DFT results

When TiRuSb2O8 (Amm2) is calculated with r2SCAN meta-GGA, the average DOS within approximately ±0.4 eV of the Fermi level is 0.397 states/eV per atom. When Cd2HfZrN4 (Imma) (Imma order with 62% unlike pairs) is calculated with DFT (PBEsol), the average DOS within approximately ±0.4 eV of the Fermi level is 0.122 states/eV per atom, the isotropic shear modulus μ (Hill approximation) is 84.78 GPa, the E$_{Hill}$ is 222.9 GPa, the highest Γ-point phonon frequency of the simulation cell is 611.0 cm^-1, the total energy with respect to the P2/m-ordered phase is 100.8 meV atom⁻¹ and the Poisson's ratio (Voigt–Reuss–Hill average) is 0.315. We ran vdW-DF-cx on PbPtSr (P2$_1$3, cubic) and found that its average DOS within approximately ±0.4 eV of the Fermi level is 0.498 states/eV per atom. We ran HSE06 hybrid DFT on Al$_5$PRu$_6$ (Immm, orthorhombic) and found that its average DOS within approximately ±0.4 eV of the Fermi level is 0.417 states/eV per atom. When Au$_5$Os$_2$Si (Pbam, orthorhombic) is calculated with HISS, the average DOS within approximately ±0.4 eV of the Fermi level is 0.397 states/eV per atom. When PdSn$_3$ (Cmce, orthorhombic) (+1% (001) biaxial strain) is calculated with OFR2, the average DOS within approximately ±0.4 eV of the Fermi level is 0.385 states/eV per atom. We ran HSE06+D3(BJ) on NbSe$_8$Ti$_3$ (P-6m2, hexagonal) and found that its average DOS within approximately ±0.4 eV of the Fermi level is 0.258 states/eV per atom. When copper thiochromite (I4$_1$/amd, tetragonal) is calculated with DFT (PBEsol), the average DOS within approximately ±0.4 eV of the Fermi level is 0.433 states/eV per atom, the spin polarization near the Fermi level is 80.10 % and the maximum site-projected spin moment is 2.627 Bohr magnetons. When Fe$_2$GaPd$_8$ (C2/m, monoclinic) is calculated with PBEsol+SOC, the average DOS within approximately ±0.4 eV of the Fermi level is 0.758 states/eV per atom, the maximum site-projected spin moment is 3.134 Bohr magnetons and the magnitude of the largest atomic orbital magnetic moment is 0.057 Bohr magnetons. When CrPd$_5$Te (P4/mmm, tetragonal) (8 GPa) is calculated with r2SCAN meta-GGA, the average DOS within approximately ±0.4 eV of the Fermi level is 0.656 states/eV per atom and the maximum site-projected spin moment is 3.657 Bohr magnetons. We ran r2SCAN meta-GGA on Ba2Mg6Si2Ge (Amm2) and found that its average DOS within approximately ±0.4 eV of the Fermi level is 0.359 states/eV per atom. When FeIrMoSn (R3m, rhombohedral) is calculated with r2SCAN meta-GGA, the average DOS within approximately ±0.4 eV of the Fermi level is 0.629 states/eV per atom and the maximum site-projected spin moment is 3.097 Bohr magnetons.